Pt2NiCuAl6 (space group #156) by r2SCAN meta-GGA => V/N 15.1 Å³/atom
Y6Zn5Al (space group #65), (0 1 0) face, thickness t = 22.5 Å by HSE06 hybrid DFT (remark: doubtful: it includes the strain energy of another functional's geometry) => surface formation energy 1.15 J m-2
Ga5N2P2As (space group #44), (1 0 0) face, thickness t = 5.5 Å by DFT-LDA (remark: doubtful: it includes the strain energy of another functional's geometry) => surface formation energy 1.12 J m-2
Cd5ZnS4TeSe (space group Pm) by mBJ => calculated E_gap 1.65 eV
Ca2ScSbO6 (space group #14), (0 1 0) face, thickness t = 11.3 Å by HISS+SOC => calculated E_gap 4.79 eV
TaMoSe4 (space group Cm), sheet, 1 layer by HSE06+D3(BJ) (remark: doubtful: this k-mesh is coarse for a metal) => electron affinity (EA) 5.23 eV
Pt6PdAl (space group P4/mmm), neutral Pt-on-Al antisite, 32-atom cell by DFT (PBEsol) => DOS near EF (about ±0.4 eV) 1.037 states/eV per atom
Si6CSn4Ge (space group #1), antimony substituting for tin (site 2 of 4), 1 in every 12 substituted by DFT (PBEsol) => energy of substitution 0.43 eV